a single Ag adatom at a close-packed step of Ni(100) by RPBE => shortest distance to an Ni atom at the bottom of the step 2.67 angstrom, adatom Bader charge at the step's foot 0.00 e, magnitude of the Hirshfeld-partitioned spin moment at the step foot 0.03 Bohr magnetons